wurtzite GaN in P6_3mc, Pd_{Ga} defect, charge 0, spin 3/2, about C3v symmetry, nucleus: Ga with 4 N at 1.93 to 1.95 Å, 3.2 Å from the atom with the most spin, mean of 3 alike by HSE06 (remark: the isotropic part lacks core polarization) → isotropic ⁶⁹Ga hyperfine coupling a -7.86 MHz, axial ⁶⁹Ga hyperfine coupling b (A∥ = a + 2b) 0.77 MHz